crystal  space group  system  functional  net spin magnetization summed over all F sites [electrons]  net spin magnetization summed over all O sites [electrons]  net spin magnetization summed over all Zr sites [electrons]
monoclinic zirconia  P2_1/c, #14  (F_O + F_O) complex, charge state +1, total spin 1/2, O sites with CN = 3 (avg. O–Zr 2.09 Å) and CN = 3 (avg. 2.09 Å), point group ≈ C1  PBEsol on HSE06 geometries  0.05  0.27  0.68